First-principles data

binding of neutral C3H4O4 to [WO2(OH)2(H2O)2] in water yielding [WO2(C3H3O4)(OH)(H2O)] and 2 H2O, ligand, in any protonation state: malonate / DLPNO-CCSD(T)/CBS//B3LYP-D4 plus ωB97M-V/SMD solvation with no outer waters (remark: not checked against measurements, and ωB97M-V/SMD's mean absolute error on binding constants is 8.1 log units) / decimal logarithm of the equilibrium constant K at 25 °C: 1.7